DFT results

According to r²SCAN, Ca2Zr3C2O3 (R-3m) has a bulk modulus of 170 GPa.